r²SCAN-D4/SMD//B3LYP-D4 run on breaking of the silicon-silicon bond in Si(OH)3-SiH2F (a molecular model of silicon) by the HF2⁻ ion in water, 3 additional explicit H₂O, etchant at 1 mol L⁻¹, associative reaction path (remark: this method missed its lab check) finished: Gibbs energy of the product complex relative to the separated reactants (25 °C) = -121.9 kJ/mol
PBEsol on HSE06 geometries run on HfZrO4 (Pc, #7), Ta-on-Hf substitution, polar orthorhombic phase, Hf and Zr in alternate (001) planes, charge -2, spin 1/2, about C1 symmetry, nucleus: O with 2 Hf at 2.13 to 2.26 Å and 2 Zr at 2.15 to 2.25 Å, 3.7 Å from the atom with the most spin (remark: this charge is never the stable one) finished: isotropic ¹⁷O hyperfine coupling a = -6.62 MHz, axial ¹⁷O hyperfine coupling b (A∥ = a + 2b) = -1.65 MHz, quadrupole coupling eQVzz/h of ¹⁷O = -1.41 MHz, net spin on the atom (in its Voronoi cell) = 0.025 electrons